single gas-phase pair of neutral Rh and Tl atoms, lowest electronic state found, head-on collision, by centre-of-mass energy | scalar-relativistic PBE0 (remark: not checked against measurements) | internuclear separation at closest approach for E = 300 eV: 0.997 angstrom | internuclear separation at closest approach for E = 1000 eV: 0.750 angstrom | internuclear separation at closest approach for E = 3000 eV: 0.551 angstrom